First-principles data

Q: What does DFT-r2SCAN give for AlPd11Sn4 in Amm2, no. 38 (near configuration)?
A: The computed HOMO-LUMO gap is 0.000 eV.

Q: What does r2SCAN+rVV10 give for the point defect Mn_{Sc} in Sc2Ru3Ni in R-3m, no. 166 (1 out of 8)?
A: The substitutional energy is 1.50 eV.

Q: What does DFT-r2SCAN give for Cs4LiAg3Ti2Te8 in C2, no. 5?
A: The conduction-band effective mass is 0.92 mₑ.

Task: estimate the r2SCAN+SOC result for a (100)-oriented YPt3As surface in I4mm, no. 107 (film thickness 8.0 Å).
Answer: electron work function 4.01 eV